Q: What does DFT-LDA give for MgZrPdAg (F-43m)?
A: The cell volume per atom is 17 A^3/atom.